clean (111) surface of copper, surface Cu atom (bonded to 9 Cu, and to Al of the adsorbate; level with the adsorbate-free surface's top heavy atom; one of 3 alike) beside intact adsorbed AlMe, coverage 1.14 × 10¹⁴ cm⁻² | RPBE ΔSCF on r2SCAN+rVV10 geometries (remark: its lab check passed, but had no case like this) | EB(Cu 2p3/2) (EF = 0, calibrated to one experimental line): 932.98 eV | Cu 2p3/2 relative binding energy (substrate line set to zero): 0.17 eV